Within r2SCAN+rVV10, Fe/Ni(111) (single adatom) (remark: this method missed its lab check on barriers) is found to have a hopping diffusion barrier E_hop along the lowest-barrier direction of 0.102 eV.
Within rev-vdW-DF2, the reaction Rh(acac)(CO)2* + O* → Rh(CH3C(O)CHC(CH2)O)(CO)2* + OH* on Rh(111) (acac: acetylacetonate) (remark: this method missed its lab check; the barrier may be too low, as DFT didn't follow the whole path) is found to have a barrier height from the separately adsorbed reactants of 0.93 eV.
Within RPBE, the Al vacancy on Al/Hf-terminated CrB-type HfAl(111) (ideal cut, lowest-energy termination) (remark: the same calculation in r2SCAN missed its lab check on pure metals' adatoms; the path runs obliquely to this direction) is found to have a diffusion barrier E_m along [101̄] of 1.61 eV, a ΔE_f + ΔE_m for diffusive transport along [101̄], stoichiometric crystal at 300 °C of 2.46 eV, a barrier height for migration crosswise to [101̄] of 1.61 eV and an Arrhenius activation energy for diffusion (formation + migration) at right angles to [101̄], stoichiometric material at 300 °C of 2.46 eV.
the decomposition step of surface-bound cyclic CH(SiI₂)CHCHCHCH to cyclic CH(SiI)CHCHCHCH plus adsorbed I on Ni/Si-terminated NiSi(111) was studied in rev-vdW-DF2 (remark: this method missed its lab check), where its E_a from the adsorbed reactant equals 0.13 eV.
anatase TiO2 with 1 Al for Ti and 1 P for Ti in 16 formula units (lowest arrangement found, stress-free, space group P1, the ideal anatase cell's axes a ≤ b) was studied in PBEsol (remark: not checked against measurements; the cell is polar, so this may be a frozen ferroelectric's response; includes local shifts around the defects), where its ionic polarization calculated from formal charges equals 9.1 μC/cm².
Within HSE06, the vacancy in germanium (at the measured lattice, charge -3, spin 1/2, about C1 symmetry, nucleus: Ge with 4 Ge at 2.46 to 2.51 Å, 5.68 Å from the atom with the most spin) (remark: probably depends on the cell's size; sensitive to the k-mesh) is found to have a N↑ − N↓ in the atom's Voronoi cell of 0.017 electrons, a s-orbital spin population in the atom's PAW sphere of 0.002 electrons and a local p-channel spin population (PAW-sphere projection) of 0.010 electrons.
Within rev-vdW-DF2, the band of the Ge-H stretch of GeH bonded to Ge and two Si (one mode per cell) at the reacting site after the step NH3(g) → NH2* + H* (at the two atoms of one dimer (bare Ge and bare Ge)) on otherwise H-terminated Si(001)-2×1 (in-plane cell area of 2.4 nm²) (remark: not checked against measurements; the product may have lower forms) is found to have an infrared band strength per cell for out-of-plane polarisation of 22 km/mol.
Within r²SCAN, an In atom (bonded to 5 O and 1 H; to 6 O without the defect; 2.17 Å from the defect) at an O vacancy holding two H (charge 0; as two H on metals; the missing O was bonded to 3 In and 1 Ga; nearest metals Ga at 1.9 Å, In at 2.2 Å, In at 2.3 Å, In at 2.5 Å and In at 3.4 Å) in amorphous ternary oxide containing indium and gallium in a mole ratio of 2 to 1 (remark: not checked against measurements; a learned potential made the glass; with the core hole its sign may differ) is found to have an initial-state In 1s core-level binding energy shift relative to the In average in the defect-free film of 0.12 eV and an In 1s BE shift (initial state only, same atom, defective minus pristine) of -0.10 eV.
the aqueous species Ru(C₇H₄O₃)(H₂O)₄⁺ (octahedral, doublet, ligand bound by 1 carboxyl O and 1 phenolic O; ligand, in any protonation state: salicylate) was studied in B3LYP-D4/C-PCM with no outer waters, where its bond length from Ru to the ligand's phenolic O equals 1.929 Å, its bond length r(Ru–O) to the ligand's carboxyl group equals 1.989 Å, its shortest Ru–O(water) distance equals 2.088 Å and its longest Ru–O(H2O) bond equals 2.118 Å.
Within PBE0-D3(BJ), gaseous Os(PF3)3 (remark: a ground state's spin is unsure) is found to have a singlet–triplet gap, E(triplet) − E(singlet) of 14.0 kJ/mol.
An In atom (bonded to 5 O; to 6 O without the defect; 2.62 Å from the defect) at an O vacancy (charge 0; the missing O was bonded to 2 In and 1 Ga; nearest metals Ga at 1.6 Å, In at 2.0 Å, In at 2.6 Å, In at 2.9 Å and In at 3.7 Å) in amorphous ternary oxide containing indium and gallium in a mole ratio of 3 to 1 was studied in LAK on r2SCAN geometries (remark: such values missed their lab check, which had only other elements; a learned potential made the glass), where its ¹¹⁵In nuclear quadrupole coupling constant (C_Q) equals 230 MHz.
Within r2SCAN on r2SCAN+rVV10 geometries, a Ga atom (in CH3Ga; bonded to C, and to 3 O of the surface) of reacted GaMe3 (split into CH3Ga (on O) and 2 × CH3 (on Al)) on clean (0001) face of Al₂O₃ in the alpha phase (coverage = 0.73/nm2) (remark: other products may be lower) is found to have a net Bader charge of the gallium atom in the ground state of 1.62 e, a Ga Bader charge (core-hole state, incl. hole charge) of 1.95 e and a Bader electron gain ΔN of the adsorbate in response to core ionization (overestimates the transferred charge) of 0.33.
substitutional N at the O site in a-InGaZnO with In:Ga:Zn = 5:1:6 was studied in HSE06 (relaxed in HSE06) (remark: a learned potential made the glass; not checked against measurements, and a related check on crystals missed), where its RMS deviation of the O vacancy filling reaction energy from its site average (source ½N₂, q = 0 unfilled and -1 filled, electron chemical potential at the CBM) equals 0.35 eV and its RMS deviation of the O vacancy filling reaction energy from its site average (source ½N₂, q = +2 unfilled and -1 filled, electron chemical potential at the CBM) equals 0.59 eV.
ZrCp(NMe2)3 adsorbed on bare α-quartz SiO2(0001), closed by siloxane bridges (intact molecule, surface coverage 0.70 nm^-2) was studied in ωB97M-V//r2SCAN+rVV10 (remark: not checked against measurements), where its adsorbate binding energy E_b (more negative = stronger binding) equals -0.76 eV.
Within dielectric-dependent range-separated hybrid r2SCAN, Li adatom on a freestanding 1T-phase PtSe₂ monolayer is found to have a stable charge state at midgap Fermi level of 1 e, a highest thermodynamically stable charge state of 1 e and a lowest stable charge state of -1 e.
HBr on Ru(0001) bearing a (2×2) quarter layer of O at hcp sites (coverage 0.99 per nm², reacted: split into Br (on Ru) and H (on Ru), 1 Br-H bond opened) was studied in rev-vdW-DF2 (remark: not checked against measurements; other products may be lower), where its reactive adsorption energy relative to the gas-phase molecule (negative = exothermic) equals -1.83 eV.
Within rev-vdW-DF2, the band of the symmetric Pt-O stretch of O bonded to three Pt (4 modes per cell) on Pt(111), with a quarter layer of O in fcc hollows (2×2) (in-plane cell area of 1.1 nm²) is found to have a mean bond length ⟨r⟩ of the stretching bonds of 2.036 Å.
Within ωB97M-V/SMD//B3LYP-D4, the first transition state in the aqueous cleavage of the Si-Si bond of Si(OH)3-SiH3 (a cluster model of silicon) by two HF (3 further explicit waters, etchant at 1 mol/L, its parts already together, associative path; at this point: Si-F forms) is found to have a Wiberg bond order between the central Si and the leaving Si of 0.91, a central Si atomic charge (IAO) of 1.51 e, a leaving-silicon IAO charge of 0.34 e and a Wiberg bond index of the forming Si–F bond of 0.20.
Within ωB97M-V//r2SCAN+rVV10, the etch step CF4(g) → CF3 (on 1 O) + F (on 1 Ti) (CF4 breaking its C-F bond) on bare anatase TiO₂(101) (surface area of 1.16 nm² per cell) (remark: not checked against measurements) is found to have an E(TS) − E(adsorbed state) of 2.64 eV, an energy of the transition state relative to the isolated reactants of 2.35 eV, an E_a,rev of 3.69 eV and a maximum energy climb along the reaction path, from any state to a later one of 2.64 eV.
Within ωB97M(2)//PBE0-D3(BJ), the gas-phase reaction CF3CHCHC(CF3)O → CF2CCHC(CF3)O + HF (remark: the same calculation in ωB97M-V missed its lab check on main-group barriers) is found to have an enthalpy of activation at 298 K for a single step of 317.9 kJ/mol.
Within r2SCAN+rVV10, single Ni adatom on freestanding single-layer h-BN with an B-centred tetravacancy (central B and its three neighbours removed) (at its landing site) is found to have a Bader charge on the Ni atom of -0.07 e, a m_Hirshfeld(Ni) of 0.00 μB, a total magnetisation of 0 μB and a shortest nickel–boron distance of 1.90 Å.
the reaction Co(iPr-dad)2* → Co(CH3CH(CH3)NCHCNCH(CH3)CH3)(iPr-dad)* + H* on Co/Si-terminated CoSi(100) (iPr-dad: 1,4-diisopropyl-1,4-diazabutadiene) was studied in optB88-vdW//rev-vdW-DF2 (remark: the same calculation in rev-vdW-DF2 missed its lab check), where its E_TS − E(gas-phase reactant) equals -1.44 eV.
Within PBEsol, monoclinic (P21/c) Hf0.75Zr0.25O2 with Sr on 3.12% of the cation sites and compensating vacancies on 1.56% of the O sites (stress-free, one quasi-random Hf23Zr8SrO63 cell) is found to have an orientationally averaged static dielectric constant, clamped cell of 19.0, an ε_min^S (static, smallest principal value) of 15.8, a median principal value of the static relative permittivity tensor, constant strain of 19.8 and a highest principal static relative permittivity at constant strain of 21.3.
Within PBE0-D3(BJ)/SMD//B3LYP-D4, HF-induced splitting of Ga(OH)₂(H₂O)-PH₂ (GaP model cluster) at its Ga–P bond under aqueous conditions (6 additional explicit water molecules, 1 M etchant, alternative to the lowest pathway found, incoming group binds to the metal first) (remark: this method missed its lab check; the metal has fewer neighbors than in many solids, so may react far more easily than its film; the metal may hold too few waters; ωB97M-V's barriers on metals are below measured ones) is found to have a free energy of activation ΔG_act (25 °C, max. rise from reactants or any prior minimum) of 73.3 kJ/mol.